Simulation summary

We ran DFT (r2SCAN) on Sc2OSe2 (C2/m) (at 600 K) and found that its lattice thermal conductivity (a) is 3.0 W/(m K), its lattice thermal conductivity (b) is 5.2 W/(m K) and its lattice thermal conductivity (c) is 2.1 W/(m K).
When strontium feldspar (SrAl₂Si₂O₈) (at 600 K) is calculated with DFT (r2SCAN), the lattice thermal conductivity (a) is 1.5 W/(m K), the lattice thermal conductivity (b) is 1.3 W/(m K) and the lattice thermal conductivity (c) is 1.4 W/(m K).
When CaLuO(BO3) (Pnma) (at 600 K) is calculated with DFT (r2SCAN), the lattice thermal conductivity (a) is 1.1 W/(m K), the lattice thermal conductivity (b) is 2.2 W/(m K) and the lattice thermal conductivity (c) is 1.7 W/(m K).
When huntite-type LaFe₃(BO₃)₄ (at 600 K) is calculated with r2SCAN+U, the lattice thermal conductivity (a) is 2.4 W/(m K), the lattice thermal conductivity (b) is 2.4 W/(m K) and the lattice thermal conductivity (c) is 2.0 W/(m K).
We ran r2SCAN+U on Mg₂NiO₃ (C2/m) (at 300 K) and found that its lattice thermal conductivity (a) is 26 W/(m K), its lattice thermal conductivity (b) is 23 W/(m K) and its lattice thermal conductivity (c) is 25 W/(m K).
When TbTaO4 (C2/c) (at 300 K) is calculated with DFT (r2SCAN), the lattice thermal conductivity (a) is 6.6 W/(m K), the lattice thermal conductivity (b) is 4.4 W/(m K) and the lattice thermal conductivity (c) is 6.5 W/(m K).
When GdLu7O12 (I212121) (at 600 K) is calculated with DFT (r2SCAN), the lattice thermal conductivity (a) is 5.9 W/(m K), the lattice thermal conductivity (b) is 5.7 W/(m K) and the lattice thermal conductivity (c) is 5.7 W/(m K).
When YbNbO4 (C2/c) (at 600 K) is calculated with DFT (r2SCAN), the lattice thermal conductivity (a) is 3.1 W/(m K), the lattice thermal conductivity (b) is 2.5 W/(m K) and the lattice thermal conductivity (c) is 3.1 W/(m K).
We ran DFT (r2SCAN) on SrP₂ (P2₁/c) (at 300 K) and found that its lattice thermal conductivity is 1.4 W/(m K), its isotopically pure lattice thermal conductivity is 1.4 W/(m K), its lattice thermal conductivity in 100 nm grains is 1.1 W/(m K), its lattice thermal diffusivity is 0.94 mm²/s, its isochoric heat capacity is 1.53 MJ/(m³ K) and its heat capacity weighted anharmonic linewidth percent of frequency is 2.9.
We ran DFT (r2SCAN) on HfZrO4 (Cmmm) (at 600 K) and found that its lattice thermal conductivity (a) is 6.9 W/(m K), its lattice thermal conductivity (b) is 7.7 W/(m K) and its lattice thermal conductivity (c) is 13 W/(m K).
We ran DFT (r2SCAN) on GaAlO₃ (Pna2₁) (at 600 K) and found that its lattice thermal conductivity is 2.7 W/(m K), its isotopically pure lattice thermal conductivity is 2.7 W/(m K), its lattice thermal conductivity in 100 nm grains is 2.5 W/(m K), its lattice thermal diffusivity is 0.70 mm²/s, its isochoric heat capacity is 3.87 MJ/(m³ K) and its heat capacity weighted anharmonic linewidth percent of frequency is 3.8.
When La₂MnAgAs₂O₂ (P-4m2) (at 300 K) is calculated with DFT (r2SCAN) (remark: metallic, and in good metals electrons carry most of the heat; the lattice part leaves out scattering by electrons, so may be too high), the lattice thermal conductivity is 3.2 W/(m K), the isotopically pure lattice thermal conductivity is 3.2 W/(m K), the lattice thermal conductivity in 100 nm grains is 2.4 W/(m K), the lattice thermal diffusivity is 1.6 mm²/s, the isochoric heat capacity is 1.94 MJ/(m³ K) and the heat capacity weighted anharmonic linewidth percent of frequency is 3.1.
We ran DFT (r2SCAN) on La₂Fe₂S₅ (Cmc2₁) (at 300 K) and found that its lattice thermal conductivity is 0.82 W/(m K), its isotopically pure lattice thermal conductivity is 0.82 W/(m K), its lattice thermal conductivity in 100 nm grains is 0.73 W/(m K), its lattice thermal diffusivity is 0.44 mm²/s, its isochoric heat capacity is 1.86 MJ/(m³ K) and its heat capacity weighted anharmonic linewidth percent of frequency is 6.4.
We ran DFT (r2SCAN) on KLi₆BiO₆ (R-3m) (at 300 K) and found that its lattice thermal conductivity is 7.3 W/(m K), its isotopically pure lattice thermal conductivity is 7.5 W/(m K), its lattice thermal conductivity in 100 nm grains is 5.0 W/(m K), its lattice thermal diffusivity is 2.5 mm²/s, its isochoric heat capacity is 2.91 MJ/(m³ K) and its heat capacity weighted anharmonic linewidth percent of frequency is 1.8.
When L12 MnPt₃ (at 600 K) is calculated with DFT (r2SCAN) (remark: metallic, and in good metals electrons carry most of the heat; by PBEsol, their part is 95 W/(m K) at 300 K; the lattice part leaves out scattering by electrons, so may be too high), the lattice thermal conductivity is 3.3 W/(m K), the isotopically pure lattice thermal conductivity is 3.3 W/(m K), the lattice thermal conductivity in 100 nm grains is 2.6 W/(m K), the lattice thermal diffusivity is 1.2 mm²/s, the isochoric heat capacity is 2.74 MJ/(m³ K) and the heat capacity weighted anharmonic linewidth percent of frequency is 3.2.
When RbLaO₂ (R-3m) (at 300 K) is calculated with DFT (r2SCAN), the lattice thermal conductivity is 4.4 W/(m K), the isotopically pure lattice thermal conductivity is 4.4 W/(m K), the lattice thermal conductivity in 100 nm grains is 3.6 W/(m K), the lattice thermal diffusivity is 2.3 mm²/s, the isochoric heat capacity is 1.90 MJ/(m³ K) and the heat capacity weighted anharmonic linewidth percent of frequency is 3.2.
When colquiriite-type LiCaNiF₆ (at 300 K) is calculated with r2SCAN+U, the lattice thermal conductivity is 3.5 W/(m K), the isotopically pure lattice thermal conductivity is 3.5 W/(m K), the lattice thermal conductivity in 100 nm grains is 2.9 W/(m K), the lattice thermal diffusivity is 1.2 mm²/s, the isochoric heat capacity is 2.88 MJ/(m³ K) and the heat capacity weighted anharmonic linewidth percent of frequency is 4.8.
When K2LiBO3 (C2) (at 300 K) is calculated with DFT (r2SCAN), the lattice thermal conductivity is 0.96 W/(m K), the isotopically pure lattice thermal conductivity is 0.97 W/(m K), the lattice thermal conductivity in 100 nm grains is 0.90 W/(m K), the lattice thermal diffusivity is 0.43 mm²/s, the isochoric heat capacity is 2.21 MJ/(m³ K) and the heat capacity weighted anharmonic linewidth percent of frequency is 6.7.
We ran DFT (r2SCAN) on BaMn2AsP (I4mm) (at 300 K) and found that its lattice thermal conductivity (a) is 5.3 W/(m K), its lattice thermal conductivity (b) is 5.3 W/(m K) and its lattice thermal conductivity (c) is 2.7 W/(m K).
When Ti₃TaN₄ (Pm-3m) (at 600 K) is calculated with DFT (r2SCAN) (remark: metallic, and in good metals electrons carry most of the heat; by r2SCAN, their part is 31 W/(m K) at 300 K; the lattice part leaves out scattering by electrons, so may be too high), the lattice thermal conductivity is 11 W/(m K), the isotopically pure lattice thermal conductivity is 11 W/(m K), the lattice thermal conductivity in 100 nm grains is 6.9 W/(m K), the lattice thermal diffusivity is 2.8 mm²/s, the isochoric heat capacity is 3.91 MJ/(m³ K) and the heat capacity weighted anharmonic linewidth percent of frequency is 2.0.
When BaMg₂Al₂N₄ (Cm) (at 600 K) is calculated with DFT (r2SCAN), the lattice thermal conductivity is 5.9 W/(m K), the isotopically pure lattice thermal conductivity is 5.9 W/(m K), the lattice thermal conductivity in 100 nm grains is 4.2 W/(m K), the lattice thermal diffusivity is 2.0 mm²/s, the isochoric heat capacity is 2.95 MJ/(m³ K) and the heat capacity weighted anharmonic linewidth percent of frequency is 2.2.
We ran DFT (r2SCAN) on MnCrVS₄ (Cm) (at 300 K) and found that its lattice thermal conductivity is 3.7 W/(m K), its isotopically pure lattice thermal conductivity is 3.7 W/(m K), its lattice thermal conductivity in 100 nm grains is 2.6 W/(m K), its lattice thermal diffusivity is 1.7 mm²/s, its isochoric heat capacity is 2.19 MJ/(m³ K) and its heat capacity weighted anharmonic linewidth percent of frequency is 2.1.
When NiGaO₃ (P-1) (at 300 K) is calculated with r2SCAN+U, the lattice thermal conductivity is 14 W/(m K), the isotopically pure lattice thermal conductivity is 14 W/(m K), the lattice thermal conductivity in 100 nm grains is 8.1 W/(m K), the lattice thermal diffusivity is 4.2 mm²/s, the isochoric heat capacity is 3.24 MJ/(m³ K) and the heat capacity weighted anharmonic linewidth percent of frequency is 1.5.
We ran DFT (r2SCAN) on LiMg₂ReN₄ (Pmn2₁) (at 300 K) and found that its lattice thermal conductivity is 16 W/(m K), its isotopically pure lattice thermal conductivity is 16 W/(m K), its lattice thermal conductivity in 100 nm grains is 8.9 W/(m K), its lattice thermal diffusivity is 6.8 mm²/s, its isochoric heat capacity is 2.32 MJ/(m³ K) and its heat capacity weighted anharmonic linewidth percent of frequency is 1.1.
When Sr₂P₂TeO₉ (P-1) (at 600 K) is calculated with DFT (r2SCAN), the lattice thermal conductivity (a) is 0.89 W/(m K), the lattice thermal conductivity (b) is 1.1 W/(m K) and the lattice thermal conductivity (c) is 1.0 W/(m K).
When BaP₂ (P2₁/c) (at 300 K) is calculated with r2SCAN+rVV10, the lattice thermal conductivity is 0.79 W/(m K), the isotopically pure lattice thermal conductivity is 0.79 W/(m K), the lattice thermal conductivity in 100 nm grains is 0.68 W/(m K), the lattice thermal diffusivity is 0.56 mm²/s, the isochoric heat capacity is 1.42 MJ/(m³ K) and the heat capacity weighted anharmonic linewidth percent of frequency is 4.4.
When La3MnFeS7 (P63) (at 600 K) is calculated with DFT (r2SCAN), the lattice thermal conductivity is 0.95 W/(m K), the isotopically pure lattice thermal conductivity is 0.95 W/(m K), the lattice thermal conductivity in 100 nm grains is 0.81 W/(m K), the lattice thermal diffusivity is 0.53 mm²/s, the isochoric heat capacity is 1.77 MJ/(m³ K) and the heat capacity weighted anharmonic linewidth percent of frequency is 6.1.
We ran r2SCAN+rVV10 on HfZrSeS₅ (Pm) (at 600 K) and found that its lattice thermal conductivity is 4.2 W/(m K), its isotopically pure lattice thermal conductivity is 4.2 W/(m K), its lattice thermal conductivity in 100 nm grains is 2.9 W/(m K), its lattice thermal diffusivity is 2.2 mm²/s, its isochoric heat capacity is 1.89 MJ/(m³ K) and its heat capacity weighted anharmonic linewidth percent of frequency is 3.2.
We ran DFT (r2SCAN) on Ba2CePtO6 (Fm-3m) (at 600 K) and found that its lattice thermal conductivity is 2.8 W/(m K), its isotopically pure lattice thermal conductivity is 2.8 W/(m K), its lattice thermal conductivity in 100 nm grains is 2.4 W/(m K), its lattice thermal diffusivity is 1.1 mm²/s, its isochoric heat capacity is 2.61 MJ/(m³ K) and its heat capacity weighted anharmonic linewidth percent of frequency is 4.5.
When orthorhombic Fe₃B (Pnma) (at 600 K) is calculated with DFT (r2SCAN) (remark: metallic, and in good metals electrons carry most of the heat; by PBEsol, their part is 7.5 W/(m K) at 300 K; the lattice part leaves out scattering by electrons, so may be too high), the lattice thermal conductivity is 5.5 W/(m K), the isotopically pure lattice thermal conductivity is 5.6 W/(m K), the lattice thermal conductivity in 100 nm grains is 4.4 W/(m K), the lattice thermal diffusivity is 1.4 mm²/s, the isochoric heat capacity is 3.96 MJ/(m³ K) and the heat capacity weighted anharmonic linewidth percent of frequency is 1.7.
We ran r2SCAN+U on spinel CoCr2O4 (Fd-3m) (at 300 K) and found that its lattice thermal conductivity is 54 W/(m K), its isotopically pure lattice thermal conductivity is 54 W/(m K), its lattice thermal conductivity in 100 nm grains is 21 W/(m K), its lattice thermal diffusivity is 19 mm²/s, its isochoric heat capacity is 2.88 MJ/(m³ K) and its heat capacity weighted anharmonic linewidth percent of frequency is 0.44.
We ran DFT (r2SCAN) on RbDy(SO₄)₂ (Pnna) (at 300 K) and found that its lattice thermal conductivity (a) is 2.0 W/(m K), its lattice thermal conductivity (b) is 0.64 W/(m K) and its lattice thermal conductivity (c) is 2.7 W/(m K).